- amorphous InGaO_x (In/Ga = 1/1), O atom (bonded to 2 In and 2 Ga; 3.57 Å from the defect) at an O vacancy (charge +2; the missing O was bonded to 3 In and 1 Ga; nearest metals In at 2.4 Å, In at 2.5 Å, Ga at 2.7 Å, In at 2.7 Å and Ga at 3.2 Å): r2SCAN meta-GGA (remark: such values missed their lab check; a learned potential made the glass; the structure isn't a minimum in HSE06) ¹⁷O quadrupolar coupling constant C_Q 2.35 MHz, quadrupole asymmetry parameter η 0.62
- amorphous GaZnO_x (Ga/Zn = 5/1), O atom (bonded to 2 Ga and 1 Zn; 2.95 Å from the defect) at interstitial H (charge -1; as H on metal; nearest metals Ga at 1.6 Å, Zn at 2.0 Å, Ga at 3.1 Å, Zn at 3.1 Å and Zn at 3.2 Å): LAK on r2SCAN geometries (remark: such values missed their lab check; a learned potential made the glass; usually not the lowest form at this charge; includes a lasting rearrangement of the glass) ¹⁷O quadrupolar coupling constant C_Q 4.05 MHz